First-principles data

Q: What does rev-vdW-DF2 give for CoNiB2 (space group No. 26) (remark: doubtful: it includes the strain energy of another functional's geometry)?
A: The CoB–NiB mixing energy (Pnma endmembers as reference) is 11.24 meV/atom.